{"formula": "HfCuAl", "sg": "No. 71", "xc": "r²SCAN", "energy of formation [eV per atom]": -0.3}
{"formula": "Cs2CaI2Cl2", "sg": "I4/mmm", "xc": "vdW-DF3-opt2", "energy of formation [eV per atom]": -2.1}
{"formula": "PbCdSn2Se4", "sg": "No. 10", "xc": "HSE", "energy of formation [eV per atom]": -0.5}
{"formula": "NbWPt2", "sg": "No. 47", "xc": "SCAN", "remark": "doubtful: it includes the strain energy of another functional's geometry", "energy of formation [eV per atom]": -0.6}
{"formula": "RbAu3Se2", "sg": "No. 164", "xc": "r²SCAN", "energy of formation [eV per atom]": -0.5}
{"formula": "RbLaS2", "sg": "R3m", "xc": "PET-MAD-S 1.6 (machine-learned potential)", "energy of formation [eV per atom]": -2.2}
{"formula": "Cu2HgSiSe2Te2", "sg": "No. 42", "xc": "mBEEF", "energy of formation [eV per atom]": -0.2}
{"formula": "ordered In0.2Ga0.2Al0.6As", "sg": "No. 160", "xc": "PET-MAD-S 1.6 (machine-learned potential)", "energy of formation [eV per atom]": -0.5}